Simulation summary

ZrSiBi [I4/mmm] | r2SCAN+rVV10 | heat of formation -0.5 eV/atom
Ca$_2$HfO$_4$ (calcium hafnium oxide) [Pbca] | HSE06 | calculated band gap 6.1 eV
lithium thiogallate [I$\bar{4}$2d] | a fit to the RPA's screening (on r2SCAN's bands) | inverse screening length 1.22 Å⁻¹
YTbB₄ [#191], H in an interstitial position (Hᵢ) | r2SCAN+rVV10 (remark: 4f moments left out) | change in total cell magnetisation on addition of one hydrogen atom 0.00 μ_B
BaSc$_6$Zr$_3$C$_6$ (barium scandium zirconium carbide) [C2/m] | r2SCAN | cell volume per atom 22 Å³ per atom
SrLaCoCuGe$_2$N$_2$ [Pmm2] | PBEsol | magnetic moment per atom 0.0 Bohr magnetons per atom
Ag$_2$ZnSnTe$_4$ (silver zinc tin telluride) [I$\bar{4}$] | HSE06+D3 | calculated direct band gap 1.01 eV | crystal density 6.17 g/cc | formation energy ΔE$_{cp}$ relative to the most competing phases 42 meV per atom
LiTa$_3$Os$_4$ intermetallic [P4/mmm], (113) surface | r2SCAN | workfunction 4.3 eV
double perovskite strontium yttrium niobate | PBEsol, with faces that a learned potential relaxed and DFT didn't | formation energy of a 5 nm nanoparticle from MLIP-relaxed slabs (no DFT relaxation) -3.044 eV/atom
CuBeP (copper beryllium phosphide) [F$\bar{4}$3m] | HSEsol | calculated direct band gap 2.27 eV | crystal density 4.60 g/cc | formation energy ΔE$_{cp}$ relative to the most competing phases 72 meV per atom
Tl(OH)F$_2$ [R3m] | HSE06 | calculated band gap 2.8 eV
trivanadium heptoxide [P2$_1$/c] | r2SCAN+D4 | shear modulus 13 GPa | Young's modulus 32 GPa
Nb$_2$S$_5$ (niobium sulfide) [P321], (11$\bar{2}$1) surface | r2SCAN+D4 (remark: perhaps lowered by a distortion) | γ$_{surf}$ 0.1 J/m2
KPd$_4$Se$_2$Cl$_4$ [P$\bar{4}$2m] | r2SCAN | cell volume per atom 24 Å³ per atom
CuZnAl2GeSi2BN8 [Pc] | HSE06 | magnetic moment per atom 0.0 Bohr magnetons per atom
YSc$_2$ intermetallic [P6/mmm], (20$\bar{2}$1) surface | r2SCAN | workfunction 2.9 eV
Cd$_2$ZnTe$_2$Se [Cmc2$_1$], Cd-site Na (Na$_{\mathrm{Cd}}$) | a hydrogen-like model (on r2SCAN+rVV10's band mass) (remark: a hydrogen-like estimate) | depth ΔE of the deepest defect level from the closer of E$_c$ and E$_v$ 0.06 eV | acceptor transition level relative to the valence band maximum 0.06 eV
Li$_9$WN$_5$ (lithium tungsten nitride) [I$\bar{4}$] | a fit to the RPA's screening (on r2SCAN's bands) | inverse screening length 1.29 Å⁻¹
ZrZnGa$_{22}$As$_{24}$ (zirconium zinc gallium arsenide) [Imm2] | r2SCAN | calculated band gap 0.9 eV
MgBeF4 [I41/amd] | HSE06 | calculated band gap 10.3 eV
Y4PoTe5 [Pmc21] | r2SCAN+rVV10 | calculated band gap 0.3 eV
Pt$_{14}$CuGe (platinum copper germanide) [P$\bar{1}$], NSP calculation | r2SCAN | crystal density 19.78 g/cc | cohesive energy per atom 5.54 eV/atom | density of states at the Fermi level 1.305 per eV per atom
TcSn$_{16}$Ge$_8$Si$_7$ [P$\bar{4}$] | r2SCAN | highest magnetic moment on any atom 1.13 μ_B | magnetization 0.00 T
RbAlSe$_2$ (rubidium aluminum selenide) [C2/c] | r2SCAN+rVV10 | bulk modulus B$_0$ 19 GPa
PbCuO$_2$ (lead copper oxide) [Imma] | r2SCAN+U | cell volume per atom 14 Å³ per atom
Ba4CuZn3Si19 [R3c] | r2SCAN | cell volume per atom 21 Å³ per atom
SrAl$_2$ThO$_6$ (strontium aluminum thorium oxide) [P4/nbm] | DD-RSH-CAM with spin-orbit coupling | calculated band gap 7.3 eV
Ni5Nb4O15 [P-3] | HSE06 | calculated band gap 4.0 eV
Zr$_{36}$Cd$_{18}$N$_{19}$ (zirconium cadmium nitride) [Amm2] | r2SCAN | heat of formation -1.1 eV/atom
Cu$_6$GeSi$_2$S$_9$ [Cc] | r2SCAN | cell volume per atom 18 Å³ per atom
CaNi4B [P6/mmm] | r2SCAN | magnetic moment per atom 0.0 Bohr magnetons per atom
Mn$_8$Co$_{13}$Sb$_8$ (manganese cobalt antimonide) [F$\bar{4}$3m] | r2SCAN | heat of formation -0.1 eV/atom